Q: What does r2SCAN+rVV10 give for a free-standing (011) slab of polar orthorhombic (Pca21) Hf₀.₅Zr₀.₅O₂ with 12 cation layers (c as the polar axis, Hf layers alternating with Zr layers, 37 Å² surface cell with 3 H₂O added to each side and 1 H⁺ removed from the positive side and placed on the negative side) (remark: not checked against measurements)?
A: The bulk-normalized polar displacement at the slab center (component along the bulk polarization) is 104 %, the mid-film cation–anion polar displacement (in-plane magnitude) is 0.204 Å and the polar displacement of cations relative to anions at the film center, toward the positive surface is 0.219 Å.

Q: What does r2SCAN+rVV10 give for a free-standing (111) slab of polar orthorhombic (Pca21) HfO₂ with 8 cation layers (polar along c, each face carrying 4 H₂O per 45 Å² surface cell) (remark: not checked against measurements)?
A: The bulk-normalized polar displacement at the slab center (component along the bulk polarization) is 74 %, the mid-film cation–anion polar displacement (in-plane magnitude) is 0.217 Å and the polar displacement of cations relative to anions at the film center, toward the positive surface is 0.062 Å.

Task: estimate the r2SCAN+rVV10 result for a free-standing (110) film of 8 cation layers cut from polar orthorhombic (Pca21) ZrO2 (polar axis c, at +3% biaxial strain, bare) (remark: not checked against measurements).
Answer: bulk-normalized polar displacement at the slab center (component along the bulk polarization) 98 %, mid-film cation–anion polar displacement (in-plane magnitude) 0.241 Å and out-of-plane cation–anion polar displacement magnitude δ⊥ at the film center 0.000 Å